First-principles data

crystal & symmetry & method & result \\
\hline
C4H5BrN2S & Pca21, No. 29 & r²SCAN+SOC & VB spin splitting 15 meV; spin-splitting coefficient α_VB 0.12 eV Å; SOC-induced conduction-band spin splitting 1 meV \\
BaGaB4O8(OH)·H2O & P-1, No. 2 & r²SCAN & formation energy relative to the convex hull 1 meV atom⁻¹; cohesive energy per atom 5.73 eV/atom; crystallographic density D_x 3.35 g/cc \\
BaSrZnSe3 & Pnma & r²SCAN+rVV10 & per-atom electron population of the occupied Ba(5p) states 6.0; occupied Ba 5p band centre relative to the VBM -12.41 eV; per-atom electron population of the occupied Zn(3d) states 10; occupied Zn 3d band centre relative to the VBM -6.34 eV; per-atom electron population of the occupied Se(4p) states 5.4; occupied Se 4p band centre relative to the VBM -1.61 eV \\
UNiGa5 & P4/mmm, No. 123 & r²SCAN & d_NN(Ni–Ga) 2.48 Å; smallest gallium–gallium separation d_min 2.60 Å; d_NN(U–Ga) 2.97 Å \\
Ni2Au2In & Imma, No. 74 & r²SCAN & heat of formation -0.05 eV/atom \\
Na2PaCl6 & P42/mnm & r²SCAN+rVV10 & average Bader charge of Na 0.89 e; average Bader charge of Pa 2.52 e; average Bader charge of Cl -0.72 e \\
Cr2V4Se9 & C2/c, No. 15 & r²SCAN & d_NN(V–Se) 2.49 Å; d_NN(Cr–Se) 2.52 Å \\
Cs2Zn5(HPO4)6·4H2O & P-1, No. 2 & r²SCAN+rVV10 shifted to the HSE06 gap & E_onset (direct absorption, α = 1/μm) 7.21 eV; calculated optical absorption onset relative to E_g 0.80 eV; E_onset (direct absorption, α = 10/μm) 8.05 eV; α_dir(589 nm) 0.00 per μm; maximum theoretical PV efficiency for a 0.5-micrometer-thick absorber (direct absorption only) 0.0 % \\
ScZr2Fe & Imm2, No. 44 & r²SCAN & Sc 3d PDOS at E_F (states/eV/Sc atom) 0.58; Zr 4d PDOS at E_F (states/eV/Zr atom) 0.63; Fe 3d PDOS at E_F (states/eV/Fe atom) 0.44 \\
RbMnThS3 & Cmcm, No. 63 & r²SCAN+rVV10 & Mn 3d PDOS at E_F (states/eV/Mn atom) 0.55; Th 6d PDOS at E_F (states/eV/Th atom) 0.29; Th 5f PDOS at E_F (states/eV/Th atom) 0.20; S 3p PDOS at E_F (states/eV/S atom) 0.020 \\
BaMnTcO6 & P312, No. 149 & r²SCAN+U shifted to the HSE06 gap & real part of the refractive index at 589 nm with the electric field perpendicular to c 2.72; index of refraction for c-polarized light (589 nm) 2.36 \\
K4PbF6 & R-3c & r²SCAN & CBM effective mass 2.50 mₑ \\
Ba7In2P2 & Cmmm, No. 65 & r²SCAN & saturation magnetisation μ_0M_s 0.070 T; spin polarization at E_F 48 % \\
ScZr4Rh & C2/m, No. 12 & r²SCAN & Im ε_inter at ħω = 0.5 eV 73; Im ε_inter at ħω = 0.75 eV 61; Im ε_inter at ħω = 1 eV 47; Im ε_inter at ħω = 1.25 eV 40; Im ε_inter at ħω = 1.5 eV 31; Im ε_inter at ħω = 2 eV 24 \\
Rb2Sc2TiS6 & C2/m, No. 12 & r²SCAN+rVV10 & electron density-of-states effective mass 2.9 mₑ; effective density of states at the conduction band edge at room temperature 1.2e+20 cm^-3; energy separation to the next conduction band 0.09 eV; valence-band hole effective mass 0.63 mₑ; m_h* (DOS) 1.7 mₑ; effective valence band density of states (300 K) 5.3e+19 cm^-3 \\
Ba2B10O17 & P-1, No. 2 & r²SCAN shifted to the HSE06 gap & static index of refraction (electronic only) 1.63; clamped-ion dielectric permittivity ε(∞) 2.65; refractive index at 589 nm 1.64; long-wavelength Δn 0.057; birefringence Δn at 589 nm 0.059; ν_d 82 \\
RbTlI2 & P4/mmm, No. 123 & r²SCAN+SOC & VB spin splitting 0.00 meV; spin-splitting coefficient α_VB 0.00 eV Å; SOC-induced conduction-band spin splitting 0.00 meV; conduction band spin splitting parameter α_c 0.00 eV Å \\
Li2UPuN4 & I-4m2 & r²SCAN & CBM effective mass 8.30 mₑ \\
La2NiPt3In2 & P3m1 & r²SCAN & nickel electric field gradient (V_zz) 2.09 ×10²¹ V/m²; asymmetry parameter of the electric field gradient at Ni 0.00; Ni NQCC (absolute value) 8.17 MHz; highest-frequency Ni NQR line 4.09 MHz \\
C7H5BrClNO2 & P1, No. 1 & r²SCAN+rVV10 & per-atom electron population of the occupied C(2p) states 2.6; occupied C 2p band centre relative to the VBM -5.03 eV; per-atom electron population of the occupied H(1s) states 0.7; occupied H 1s band centre relative to the VBM -5.17 eV; per-atom electron population of the occupied O(2p) states 4.3; occupied O 2p band centre relative to the VBM -3.59 eV \\
Ag5Au6 & C2/m, No. 12 & r²SCAN & average interband ε₂ between 800 and 2500 nm 33 \\
Ag3Au12Al & P4/mmm & r²SCAN & Im ε_inter at ħω = 3 eV 7.9; Im ε_inter at ħω = 5 eV 4.4 \\
RbLiMgS2 & I-4m2 & r²SCAN & formation energy relative to the convex hull 0.0 meV atom⁻¹; cohesive energy per atom 3.56 eV/atom; crystallographic density D_x 2.57 g/cc \\
K2CeBr4Cl2 & C2/m, No. 12 & r²SCAN+rVV10 & potassium electric field gradient (V_zz) -1.10 ×10²¹ V/m²; asymmetry parameter of the electric field gradient at K 0.18; K NQCC (absolute value) 1.60 MHz; highest-frequency K NQR line 0.803 MHz; cerium electric field gradient (V_zz) -5.57 ×10²¹ V/m²; asymmetry parameter of the electric field gradient at Ce 0.59 \\
Ti3Si & P42/n & r²SCAN & single-crystal elastic constant C11 226 GPa; single-crystal elastic constant C12 101 GPa; single-crystal elastic constant C13 75.5 GPa; single-crystal elastic constant C33 236 GPa; single-crystal elastic constant C44 71.4 GPa; single-crystal elastic constant C66 73.6 GPa \\
ScCuSn2 & Cmcm, No. 63 & r²SCAN & Cu NQCC (absolute value) 9.64 MHz; highest-frequency Cu NQR line 4.82 MHz \\
Ba2LuNbO6 & Fm-3m & r²SCAN & bulk modulus of elasticity 154 GPa \\
KRuCl6 & R-3 & r²SCAN+rVV10 & spacing between the uppermost valence band and the next one of like spin 0.00 eV \\
LaPd5Sn2 & Immm & r²SCAN & resistivity–mean free path product along the worst axis 29.3 ×10⁻¹⁶ Ω m² \\
NiFeSe4 & C2/m, No. 12 & r²SCAN+rVV10 & Ni 3d PDOS at E_F (states/eV/Ni atom) 0.22; Fe 3d PDOS at E_F (states/eV/Fe atom) 1.32; Se 4p PDOS at E_F (states/eV/Se atom) 0.29 \\
SrCu4Zn8 & I4/mmm, No. 139 & r²SCAN & average Bader charge of Sr 1.32 e; average Bader charge of Cu -0.29 e; average Bader charge of Zn -0.02 e \\
LaIrIn3 & Pnma, No. 62 & r²SCAN & average Bader charge of La 1.44 e; average Bader charge of Ir -1.50 e; average Bader charge of In 0.02 e \\